Calculated properties

Formula; Symmetry; Functional; Result
SrAgS2O8; P-1, no. 2; r²SCAN; "average on-site force constant of Ag 153 N/m; average on-site force constant of Sr 62 N/m; average on-site force constant of S 1159 N/m; average on-site force constant of O 345 N/m"
La6TaO12; R-3; r²SCAN; "average on-site force constant of La 146 N/m; average on-site force constant of Ta 306 N/m; average on-site force constant of O 122 N/m"
bismuth aluminum oxide BiAlO3; R-3, no. 148; r²SCAN+rVV10; "average on-site force constant of Bi 314 N/m; average on-site force constant of Al 318 N/m; average on-site force constant of O 242 N/m"
InP2S6; R3, no. 146; r²SCAN+rVV10; "average on-site force constant of In 95 N/m; average on-site force constant of P 309 N/m; average on-site force constant of S 141 N/m"
AlBa4SbO8; Cmmm, no. 65; r²SCAN; "average on-site force constant of Ba 123 N/m; average on-site force constant of Al 203 N/m; average on-site force constant of Sb 567 N/m; average on-site force constant of O 155 N/m"
InNiTeO6; P42nm, no. 102; r²SCAN+U; "average on-site force constant of Ni 289 N/m; average on-site force constant of In 289 N/m; average on-site force constant of Te 605 N/m; average on-site force constant of O 224 N/m"
CrGdTeO6; P-31c, no. 163; r²SCAN+U; "average on-site force constant of Gd 171 N/m; average on-site force constant of Cr 397 N/m; average on-site force constant of Te 747 N/m; average on-site force constant of O 234 N/m"
Mg30MnFeO32; Pmmm; r²SCAN+U; "average on-site force constant of Mg 189 N/m; average on-site force constant of Mn 191 N/m; average on-site force constant of Fe 199 N/m; average on-site force constant of O 196 N/m"
FrBaSbS4; P21/m; r²SCAN+rVV10; "average on-site force constant of Fr 26 N/m; average on-site force constant of Ba 65 N/m; average on-site force constant of Sb 325 N/m; average on-site force constant of S 106 N/m"
calcium indium oxide CaIn2O4; Fd-3m, no. 227; r²SCAN; "average on-site force constant of Ca 159 N/m; average on-site force constant of In 261 N/m; average on-site force constant of O 168 N/m"
KSbO2; C2/c, no. 15; r²SCAN; "average on-site force constant of K 42 N/m; average on-site force constant of Sb 328 N/m; average on-site force constant of O 168 N/m"
SmCsSiS4; P212121, no. 19; r²SCAN+rVV10; "average on-site force constant of Cs 29 N/m; average on-site force constant of Sm 129 N/m; average on-site force constant of Si 324 N/m; average on-site force constant of S 141 N/m"
Li2C2O4; P21/c; r²SCAN; "average on-site force constant of Li 59 N/m; average on-site force constant of C 893 N/m; average on-site force constant of O 430 N/m"
AlB2-type HfB2; P6/mmm, no. 191; r²SCAN; "average on-site force constant of Hf 336 N/m; average on-site force constant of B 265 N/m"
Ca3Ga2P4; Pnnm; r²SCAN; "average on-site force constant of Ca 83 N/m; average on-site force constant of Ga 132 N/m; average on-site force constant of P 128 N/m"
FeMo2O8(O2); P-1; r²SCAN+rVV10; "average on-site force constant of Fe 252 N/m; average on-site force constant of Mo 701 N/m; average on-site force constant of O 272 N/m"
spinel Cr2MnS4; Fd-3m, no. 227; r²SCAN; "average on-site force constant of Mn 118 N/m; average on-site force constant of Cr 193 N/m; average on-site force constant of S 148 N/m"
SrTiB2O6; R-3, no. 148; r²SCAN; "average on-site force constant of Sr 95 N/m; average on-site force constant of Ti 355 N/m; average on-site force constant of B 606 N/m; average on-site force constant of O 324 N/m"
skutterudite RhSb3; -; r²SCAN; "average on-site force constant of Rh 223 N/m; average on-site force constant of Sb 156 N/m"
GeRuS; Pmn21; r²SCAN; "average on-site force constant of Ge 181 N/m; average on-site force constant of Ru 289 N/m; average on-site force constant of S 212 N/m"
strontium chromium oxide Sr3Cr2O6; I4/mmm, no. 139; r²SCAN+U; "average on-site force constant of Sr 121 N/m; average on-site force constant of Cr 346 N/m; average on-site force constant of O 157 N/m"
strontium cobalt scandium oxide Sr3CoScO6; R-3c, no. 167; r²SCAN+U; "average on-site force constant of Sr 136 N/m; average on-site force constant of Co 443 N/m; average on-site force constant of Sc 288 N/m; average on-site force constant of O 172 N/m"
Ti2ZnN; P63/mmc; r²SCAN; "average on-site force constant of Ti 234 N/m; average on-site force constant of Zn 68 N/m; average on-site force constant of N 262 N/m"
Cs2Li14Pb3O14; Immm; r²SCAN; "average on-site force constant of Cs 56 N/m; average on-site force constant of Li 84 N/m; average on-site force constant of Pb 341 N/m; average on-site force constant of O 144 N/m"
RaPH; R3m, no. 160; r²SCAN+rVV10; "average on-site force constant of Ra 59 N/m; average on-site force constant of P 137 N/m; average on-site force constant of H 103 N/m"
D011 Al3Ni; -; r²SCAN; "average on-site force constant of Ni 165 N/m; average on-site force constant of Al 118 N/m"
barium zinc iridium oxide Ba3ZnIrO6; C2/c, no. 15; r²SCAN; "average on-site force constant of Ba 106 N/m; average on-site force constant of Zn 108 N/m; average on-site force constant of Ir 575 N/m; average on-site force constant of O 139 N/m"
Cu2YLaO2Se2; P4mm, no. 99; r²SCAN; "average on-site force constant of La 195 N/m; average on-site force constant of Y 176 N/m; average on-site force constant of Cu 35 N/m; average on-site force constant of O 161 N/m; average on-site force constant of Se 102 N/m"
TbSF; P4/nmm; r²SCAN; "average on-site force constant of Tb 160 N/m; average on-site force constant of S 134 N/m; average on-site force constant of F 91 N/m"
cesium rubidium thallium chloride CsRb2TlCl4; P2/m, no. 10; r²SCAN+rVV10; "average on-site force constant of Cs 38 N/m; average on-site force constant of Rb 33 N/m; average on-site force constant of Tl 20 N/m; average on-site force constant of Cl 29 N/m"
Ag3GeF7; Cm, no. 8; r²SCAN; "average on-site force constant of Ag 69 N/m; average on-site force constant of Ge 568 N/m; average on-site force constant of F 133 N/m"
strontium gold silicide SrAu2Si2; I4/mmm, no. 139; r²SCAN; "average on-site force constant of Sr 84 N/m; average on-site force constant of Au 62 N/m; average on-site force constant of Si 114 N/m"